When the (101) surface of MgZr4Cu (P4/mmm) (12.1 Å film) is calculated with DFT (PBEsol), the computed bandgap energy is 0.00 eV.
When Ni4SrP2(110) (Cmmm) (14.9 Å film) is calculated with r2SCAN+rVV10, the computed bandgap energy is 0.00 eV.
We ran hybrid DFT (HSE06) on OsRb2F6(110) (Fm-3m) (12.2 Å film) and found that its computed bandgap energy is 1.88 eV.
We ran r2SCAN+D3(BJ) on Sb6SeS5 (P1) and found that its computed bandgap energy is 0.00 eV.
We ran HISS on the (0001) surface of MgGa2 (P63/mmc) (3.4 Å film) and found that its computed bandgap energy is 0.00 eV.
We ran DFT (PBEsol) on Rh8Nb(001) (I4/mmm) (3.8 Å film) and found that its computed bandgap energy is 0.00 eV.
When AuPd2RhMg4 (R-3m) is calculated with r2SCAN+SOC, the computed bandgap energy is 0.00 eV.
We ran hybrid DFT (HSE06) on La3Pd (Cmcm) and found that its computed bandgap energy is 0.00 eV.
We ran r2SCAN+D3(BJ) on AuY2(010) (Pnma) (14.7 Å film) and found that its computed bandgap energy is 0.00 eV.
When Al8Rh(100) (I4/mmm) (8.4 Å film) is calculated with rev-vdW-DF2, the computed bandgap energy is 0.00 eV.
We ran hybrid DFT (HSE06) on BiCo2O6 (P-31m) and found that its computed bandgap energy is 0.00 eV.
We ran DFT (PBEsol) on Zn2Pd8Pt(100) (C2/m) (13.4 Å film) and found that its computed bandgap energy is 0.00 eV.
We ran M06-2X on In2Sr3As4 (C2/m) and found that its computed bandgap energy is 2.94 eV.
When the (100) surface of WV2O6 (P42/mnm) (7.0 Å film) is calculated with hybrid DFT (HSE06) (remark: doubtful: the run may have ended in a false, metastable or unconverged electronic or spin state), the computed bandgap energy is 0.28 eV.
We ran HSEsol on Zn2HgCd2S5(010) (Cm) (6.0 Å film) and found that its computed bandgap energy is 2.63 eV.
We ran hybrid DFT (HSE06) on Mg2AgInSe4 (I-42m) and found that its computed bandgap energy is 2.23 eV.